Calculated properties

BiAlO4 (Cmmm), neutral Al-on-Bi antisite, 24-site supercell, all Δμ = 0 relative to the elemental phases by PBEsol+D3(BJ) (remark: doubtful: it includes the strain energy of another functional's geometry) => formation energy E_f -3.5 eV
MnNb2S6 (C2/m), sheet, 2 layers by r2SCAN+rVV10 (remark: not the ground state) => work function φ 5.9 eV
MgMnAu2 (Fm-3m), (110) surface, 6.8 Å film by r²SCAN => average nearest-neighbour interatomic distance 2.757 Å, vertical distance between the film's topmost and bottommost nuclei 4.699 Å, minimum interatomic distance 2.709 Å
ZnInPS (R3m), Ga substituting for Zn, 1 in 7 by r²SCAN => net spin magnetization integrated over the cell 0.926 μB, maximum local spin moment 0.228 μB
Al₅As₂Sb₃ (No. 160) by GW (G0W0 from r2SCAN) => computed largest gap near E_F 1.383 eV, computed energy gap between occupied and unoccupied states 1.383 eV
Sr₂WO₄ (No. 69) by r²SCAN => density of states within about 0.4 eV of the Fermi energy 0.328 states/eV per atom
CaCu₄As₂ (No. 166), substitutional zinc on the copper site (ZnCu) (next to 4 As and 6 Cu), 1 out of 16 by r²SCAN => length of lattice vector a 4.115 Å, c 22.81 Å, average of the 10 shortest interatomic distances from the doping site 2.639 Å, relative change in mean atomic volume 0.493 %
BPSe4 (P222), As substituting for Se (site 1 of 2), 1 in 32 by DD-r2SCANH (remark: doubtful) => computed largest gap near E_F 1.459 eV
SrAgVO4 (P21/m), Zn substituting for Ag, 1 in 4 by PBEsol (remark: doubtful) => net spin magnetization integrated over the cell 0.256 μB, maximum local spin moment 0.046 μB
Pd₅Au₂Cu (No. 139) by PBEsol => bulk modulus 192 GPa
Mn3Fe3PtCo (P4mm) by PBEsol (remark: doubtful) => cell volume per atom 11 Å^3/atom
Pt3O4 (Pm-3n) by LDA => computed band gap 0.0 eV
Y2RuCo (Fm-3m), (110) surface, 9.4 Å film by PBEsol => computed band gap 0.0 eV
BaScAs(101) (No. 129), 4.0 Å thick by optB88-vdW => work function φ 3.2 eV
TiMo₈ (No. 139), neutral vacancy on the molybdenum sublattice (VMo) (next to 6 Mo and 2 Ti), 27-atom cell, Ti-rich growth conditions by PBEsol (remark: doubtful) => formation energy E_f 3.5 eV
MgZrZn₂(110) (No. 225), 11.5 Å thick by r²SCAN => computed band gap 0.0 eV
SrTl2SnCl6 (R3), neutral Tl vacancy (site 2 of 2), 30-atom cell by PBEsol => computed largest gap near E_F 2.518 eV, computed energy gap between occupied and unoccupied states 0.081 eV
Sc2AsPO6 (R3m) by PBEsol => second-order elastic constant C33 86.78 GPa, second-order elastic constant C44 21.10 GPa, highest zone-center phonon frequency of the computed cell 830.6 cm-1, mixing energy relative to ScAsO₃ and ScPO₃ in the R3m structure 4.379 meV per atom, ν_VRH 0.361, speed of sound (longitudinal, polycrystalline) 6.152 km s⁻¹
Mn5Ga6 (Immm), (001) surface, 5.9 Å film by HSE06 (remark: doubtful: it includes the strain energy of another functional's geometry) => specific surface energy 0.7 J m⁻²
Bi₄Sb₂Se₄Te₅ (No. 8) by HSE06+D3 => cell volume per atom 32 Å^3/atom
Y₂BiO₂ (No. 69) by MS0 (remark: doubtful) => density of states within about 0.4 eV of the Fermi energy 0.132 states/eV per atom
EuCo2P2 (I4/mmm) by HSE06 (remark: doubtful: it includes the strain energy of another functional's geometry) => E_form -0.7 eV/atom
LaRh6Se8 (R-3), neutral C interstitial, 30-atom cell, from the pure elements by r2SCAN-L (remark: doubtful: it includes the strain energy of another functional's geometry) => formation energy E_f 2.4 eV
Sr₂TiMnSe₆ (No. 164) by PET-OMat-S (machine-learned potential) => second-order elastic constant C11 63.11 GPa, second-order elastic constant C12 36.84 GPa, second-order elastic constant C13 13.45 GPa, second-order elastic constant C33 51.75 GPa, second-order elastic constant C44 -14.37 GPa, highest zone-center phonon frequency of the computed cell 280.4 cm-1